{"compound": "CuAgMg2Sb2", "space_group": "R3m", "system": "neutral Sb_{Ag}, 24-atom cell", "method": "DFT (PBE)", "mean outward displacement of first-shell atoms from the defect site [angstrom]": 0.162, "maximum displacement of a host atom from its unrelaxed position [angstrom]": 0.419}
{"compound": "Zn7S2Se2Te3", "space_group": "P1", "system": "neutral V_{Zn} (site 7 of 7), 28-atom cell", "method": "DFT (PBEsol)", "mean outward displacement of first-shell atoms from the defect site [angstrom]": -0.241, "maximum displacement of a host atom from its unrelaxed position [angstrom]": 0.351}
{"compound": "AlCuRu", "space_group": "F-43m", "system": "neutral V_{Ru}, 24-atom cell", "method": "DFT (PBE)", "mean outward displacement of first-shell atoms from the defect site [angstrom]": -0.791, "maximum displacement of a host atom from its unrelaxed position [angstrom]": 0.791}
{"compound": "Ti4Si3Ge", "space_group": "Fmmm", "system": "neutral V_{Ti} (site 2 of 2), 32-atom cell", "method": "DFT (PBE)", "mean outward displacement of first-shell atoms from the defect site [angstrom]": -0.028, "maximum displacement of a host atom from its unrelaxed position [angstrom]": 0.128}
{"compound": "Mo2S3Te", "space_group": "P3m1", "system": "neutral S vacancy (site 1 of 3), 24-atom cell", "method": "rVV10", "mean outward displacement of first-shell atoms from the defect site [angstrom]": -0.031, "maximum displacement of a host atom from its unrelaxed position [angstrom]": 0.037}
{"compound": "Hf4CN3", "space_group": "Pm-3m", "system": "neutral V_{C}, 32-atom cell", "method": "r2SCAN meta-GGA", "mean outward displacement of first-shell atoms from the defect site [angstrom]": 0.054, "maximum displacement of a host atom from its unrelaxed position [angstrom]": 0.054}
{"compound": "GaAl5Sb6", "space_group": "Pm", "system": "neutral Sb vacancy (site 6 of 6), 24-atom cell", "method": "DFT (PBEsol)", "mean outward displacement of first-shell atoms from the defect site [angstrom]": -0.256, "maximum displacement of a host atom from its unrelaxed position [angstrom]": 0.832}
{"compound": "GeBiSbSe4", "space_group": "R3m", "system": "neutral V_{Se} (next to 3 Ge and 3 Sb), 28-atom cell", "method": "rev-vdW-DF2", "mean outward displacement of first-shell atoms from the defect site [angstrom]": -0.086, "maximum displacement of a host atom from its unrelaxed position [angstrom]": 0.311}
{"compound": "CuNaAs", "space_group": "P63/mmc", "system": "neutral Cu_{Na}, 24-atom cell", "method": "DFT (PBE)", "mean outward displacement of first-shell atoms from the defect site [angstrom]": -0.002, "maximum displacement of a host atom from its unrelaxed position [angstrom]": 0.364}
{"compound": "Si6CGe5", "space_group": "Pmm2", "system": "neutral V_{C}, 48-atom cell", "method": "DFT (PBE)", "mean outward displacement of first-shell atoms from the defect site [angstrom]": -0.020, "maximum displacement of a host atom from its unrelaxed position [angstrom]": 0.353}
{"compound": "ZrNbC2", "space_group": "R-3m", "system": "neutral Zr vacancy, 28-atom cell", "method": "r2SCAN meta-GGA", "mean outward displacement of first-shell atoms from the defect site [angstrom]": 0.065, "maximum displacement of a host atom from its unrelaxed position [angstrom]": 0.093}
{"compound": "GeSiO4", "space_group": "P-421m", "system": "neutral Si_{Ge}, 24-atom cell", "method": "DFT (PBEsol)", "mean outward displacement of first-shell atoms from the defect site [angstrom]": -0.065, "maximum displacement of a host atom from its unrelaxed position [angstrom]": 0.082}
{"compound": "AgZr3", "space_group": "Pm-3m", "system": "neutral V_{Zr} (site 2 of 2), 32-atom cell", "method": "r2SCAN meta-GGA", "mean outward displacement of first-shell atoms from the defect site [angstrom]": -0.068, "maximum displacement of a host atom from its unrelaxed position [angstrom]": 0.135}
{"compound": "kieserite-type MgH2SeO5", "space_group": "C2/c", "system": "neutral Se_{Mg}, 36-atom cell", "method": "DFT (PBE)", "mean outward displacement of first-shell atoms from the defect site [angstrom]": 0.296, "maximum displacement of a host atom from its unrelaxed position [angstrom]": 0.865}
{"compound": "HfZrTi4N6", "space_group": "C2/m", "system": "neutral Hf-on-Ti antisite (site 1 of 2), 24-atom cell", "method": "r2SCAN meta-GGA", "mean outward displacement of first-shell atoms from the defect site [angstrom]": 0.034, "maximum displacement of a host atom from its unrelaxed position [angstrom]": 0.049}
{"compound": "GeSb2Se2Te2", "space_group": "R-3m", "system": "neutral Se_{Te}, 28-atom cell", "method": "r2SCAN meta-GGA", "remark": "doubtful: the cells may differ in a second way, such as a distortion that only some of them made, so their differences needn't come from the stated change", "mean outward displacement of first-shell atoms from the defect site [angstrom]": 0.079, "maximum displacement of a host atom from its unrelaxed position [angstrom]": 0.212}
{"compound": "MoSSe", "space_group": "P-6m2", "system": "neutral V_{Mo} (next to 6 Se), 24-atom cell", "method": "r2SCAN+D3(BJ)", "mean outward displacement of first-shell atoms from the defect site [angstrom]": -0.067, "maximum displacement of a host atom from its unrelaxed position [angstrom]": 0.067}
{"compound": "NiCo2FeB4", "space_group": "Amm2", "system": "neutral V_{B} (next to 2 B, 3 Co, 2 Fe and 2 Ni), 24-atom cell", "method": "r2SCAN meta-GGA", "remark": "doubtful", "mean outward displacement of first-shell atoms from the defect site [angstrom]": -0.004, "maximum displacement of a host atom from its unrelaxed position [angstrom]": 0.083}
{"compound": "periclase (MgO)", "system": "neutral V_{O}, 32-atom cell", "method": "r2SCAN+rVV10", "mean outward displacement of first-shell atoms from the defect site [angstrom]": 0.011, "maximum displacement of a host atom from its unrelaxed position [angstrom]": 0.011}
{"compound": "TiNbSi4", "space_group": "F222", "system": "neutral Si-on-Nb antisite, 36-atom cell", "method": "DFT (PBE)", "mean outward displacement of first-shell atoms from the defect site [angstrom]": 0.018, "maximum displacement of a host atom from its unrelaxed position [angstrom]": 0.080}
{"compound": "NiPd2PtSi4", "space_group": "Pm", "system": "neutral V_{Pt} (site 1 of 2), 32-atom cell", "method": "DFT (PBEsol)", "mean outward displacement of first-shell atoms from the defect site [angstrom]": -0.111, "maximum displacement of a host atom from its unrelaxed position [angstrom]": 0.277}
{"compound": "Mg2STe", "space_group": "P3m1", "system": "neutral V_{Te}, 36-atom cell", "method": "r2SCAN meta-GGA", "mean outward displacement of first-shell atoms from the defect site [angstrom]": -0.158, "maximum displacement of a host atom from its unrelaxed position [angstrom]": 0.879}
{"compound": "TiZrO4", "space_group": "P21/m", "system": "neutral V_{O} (site 1 of 4), 24-atom cell", "method": "DFT (PBEsol)", "mean outward displacement of first-shell atoms from the defect site [angstrom]": -0.020, "maximum displacement of a host atom from its unrelaxed position [angstrom]": 0.189}
{"compound": "InZr2C MAX phase", "space_group": "P63/mmc", "system": "neutral V_{C}, 32-atom cell", "method": "r2SCAN meta-GGA", "mean outward displacement of first-shell atoms from the defect site [angstrom]": 0.079, "maximum displacement of a host atom from its unrelaxed position [angstrom]": 0.081}
{"compound": "Ge3Si", "space_group": "P-1", "system": "neutral V_{Ge} (site 6 of 6), 32-atom cell", "method": "DFT (PBE)", "mean outward displacement of first-shell atoms from the defect site [angstrom]": -0.177, "maximum displacement of a host atom from its unrelaxed position [angstrom]": 0.409}
{"compound": "ZnMgSe2", "space_group": "R3m", "system": "neutral V_{Se} (next to 3 Mg and 1 Zn), 28-atom cell", "method": "DFT (PBEsol)", "mean outward displacement of first-shell atoms from the defect site [angstrom]": -0.374, "maximum displacement of a host atom from its unrelaxed position [angstrom]": 0.588}
{"compound": "CdTl4OCl4", "space_group": "I4/mmm", "system": "neutral V_{Tl}, 30-atom cell", "method": "rev-vdW-DF2", "mean outward displacement of first-shell atoms from the defect site [angstrom]": 0.237, "maximum displacement of a host atom from its unrelaxed position [angstrom]": 0.497}
{"compound": "CaPd2P2", "space_group": "I4/mmm", "system": "neutral Ca vacancy, 25-atom cell", "method": "r2SCAN meta-GGA", "mean outward displacement of first-shell atoms from the defect site [angstrom]": -0.002, "maximum displacement of a host atom from its unrelaxed position [angstrom]": 0.017}
{"compound": "NiPtCoFe3", "space_group": "P3m1", "system": "neutral V_{Ni}, 36-atom cell", "method": "DFT-LDA", "mean outward displacement of first-shell atoms from the defect site [angstrom]": -0.054, "maximum displacement of a host atom from its unrelaxed position [angstrom]": 0.215}
{"compound": "Ta3NbSe8", "space_group": "P-6m2", "system": "neutral Nb-on-Ta antisite (site 1 of 2), 36-atom cell", "method": "PBE+D3(BJ)", "mean outward displacement of first-shell atoms from the defect site [angstrom]": 0.005, "maximum displacement of a host atom from its unrelaxed position [angstrom]": 0.006}
{"compound": "Zr2Hf3N5", "space_group": "Immm", "system": "neutral V_{N} (site 2 of 3), 30-atom cell", "method": "DFT (PBEsol)", "mean outward displacement of first-shell atoms from the defect site [angstrom]": 0.042, "maximum displacement of a host atom from its unrelaxed position [angstrom]": 0.052}
{"compound": "CoPdTe4", "space_group": "P2/m", "system": "neutral Co vacancy, 24-atom cell", "method": "DFT-LDA", "mean outward displacement of first-shell atoms from the defect site [angstrom]": 0.151, "maximum displacement of a host atom from its unrelaxed position [angstrom]": 0.296}